Task: estimate the r²SCAN molecular dynamics result for the recoil ejection of MoBr from the surface of Br-modified Mo(110) (7.2 Br nm⁻² added to the bare surface) (outward-normal kick to the whole MoBr group incl. shared ligands, 10 Mo-Mo, 1 Mo-Br and 2 Br-Mo bonds to the surface, Mo 2.07 Å below the highest atom, 0.84 nm² cell, 0 K, single trajectory at 11.04 eV recoil).
Answer: restoring force on MoBr at 15.76 fs 3.67 eV/Å, restoring force on MoBr at 32.77 fs 5.15 eV/Å, restoring force on MoBr at 51.35 fs 2.97 eV/Å, restoring force on MoBr at 71.94 fs 2.30 eV/Å, restoring force on MoBr at 99 fs 2.06 eV/Å and restoring force on MoBr at 128.31 fs 1.76 eV/Å